amorphous SiO₂ with a surface OH density of 4.1 nm⁻², band of the bend of OH bonded to Si (mixed with the motion of the slab's own bonds; the lower in wavenumber of 2 such; one mode per cell) at the reacting site before the step O-H* + Si(nPr)Cl3 → O-Si(nPr)Cl2* + HCl, 1.5 nm² cell | r2SCAN+rVV10 (remark: one small patch, and a learned potential made the glass; less sure, as it couples to atoms that were held) | relative contribution of the named vibration to the band 70 %
α-Al₂O₃(0001) (hydroxylated, bridging OH: 15.3 nm⁻²), band of the Al-O stretch of OH bonded to two Al (mixed with the symmetric Mo-F stretch of F bonded to Mo; 3 modes per cell) at the reacting site after the step O-H* + MoF6 → O-MoF5* + HF, 1.4 nm² cell | r2SCAN+rVV10 (remark: the product may have lower forms; less sure, as it couples to atoms that were held) | relative contribution of the named vibration to the band 54 %